DFT results

1. Sc2AlGaO6 (Cm, no. 8), at 8 GPa: DFT (PBEsol) (remark: doubtful) m_h* (harmonic average over directions) 1.466 m₀
2. AgCuMn2As2 (Pm): DFT (PBE) a-axis lattice constant 7.154 Å, b 3.626 Å, lattice constant c 7.908 Å, crystal density 7.422 g/cm³, mean distance to the closest neighbouring atom 2.497 Å, lattice angle β of the conventional cell 109.9 °
3. TlAuNBi (R3m, no. 160), at 3 GPa: DFT (PBEsol) N(E_F) 0.660 states/eV per atom, average electron speed at the Fermi level 6.648 10⁵ m/s
4. NbSiC2 (P3m1): revPBE DOS near E_F (about ±0.2 eV) 0.380 states/eV per atom
5. A15 Mo3Al: PET-OMAD-S (machine-learned potential) volume per atom 14.9 Å^3/atom
6. silicon(IV) oxide (I4/mcm, no. 140): RPBE calculated energy band gap 4.92 eV [expt.: SiO2 (amorphous, fused silica): band gap = 8.9 eV]
7. CoNiSi2 (Pmc21), -0.8% biaxial strain in the (001) plane: GFN1-xTB (tight binding) volume per atom 12.9 Å^3/atom
8. ordered Cd0.5Hg0.5Te (P-4m2, no. 115), +2% uniaxial strain along [100]: PW91 (remark: without LO-TO splitting) highest Γ-point phonon frequency 135 cm-1
9. Sc2Nb2AuAg (P1), P1 order: optB86b-vdW (remark: doubtful: it includes the strain energy of another functional's geometry) energy relative to the ordered Cm structure -0.038 meV atom⁻¹
10. PdNi3Al4 (P4/mmm, no. 123): AM05 DOS near E_F (about ±0.2 eV) 0.388 states/eV per atom
11. K2Ca2AsSb (P4mm, no. 99): LAK ΔE_f -0.90 eV per atom
12. TaNBr (Cmmm, no. 65), at 16 GPa: SevenNet-0 (machine-learned potential) volume per atom 15.2 Å^3/atom
13. ordered Sn0.5Ge2.5N4 (F-43m, no. 216): HSE06@PBE calculated energy band gap 2.49 eV
14. rhombohedral tungsten(IV) sulfide: rev-vdW-DF2 c33 46.94 GPa, c44 16.98 GPa
15. MoNb2N3 (P-3m1): PET-OMat-S (machine-learned potential) ΔE_f -0.64 eV per atom
16. FeAs4 (C2/c, no. 15), +4.5% biaxial strain in the (100) plane, other dimensions held: DFT (PBEsol) total energy per atom referenced to zero strain 52.91 meV atom⁻¹, average of the two in-plane principal stresses (tension taken as positive) 9.515 GPa
17. Pt10Zn3Sn3 (Amm2), +1.2% biaxial strain in the (100) plane: SevenNet-0 (machine-learned potential) volume per atom 16.6 Å^3/atom
18. Li2HfMoO6 (R3): DFT (PBEsol) (remark: doubtful) m_h* (harmonic average over directions) 2.672 m₀
19. Sr2HfZrO6 (Pmm2, no. 25): DFT (PBEsol) volume per atom 14.0 Å^3/atom
20. PbSrHfSnO6 (Pmmm, no. 47): vdW-DF-cx m_e* 0.46 m₀
21. NbBSi2 (R3m, no. 160), +1.5% biaxial strain in the (0001) plane: DFT (PBEsol) a-axis lattice constant 3.166 Å, lattice constant c 19.21 Å, crystal density 4.777 g/cm³, mean distance to the closest neighbouring atom 2.298 Å, minimum distance from Nb to its nearest neighbors 2.308 Å, longest Nb bond length in the first coordination shell 2.720 Å
22. In2GaN3 (Cm), -1.5% biaxial strain in the (010) plane, other dimensions held: PET-MAD-S 1.6 (machine-learned potential) total energy per atom referenced to zero strain 7.147 meV atom⁻¹, average of the two in-plane principal stresses (tension taken as positive) -5.651 GPa
23. Ta2WMoAl12 (Pmmm, no. 47), +1.5% shear strain between [001] and [010]: EAM (force field) stress in shear 0.543 GPa
24. LiNbF6 (R-3): PBE0@PBE calculated energy band gap 8.88 eV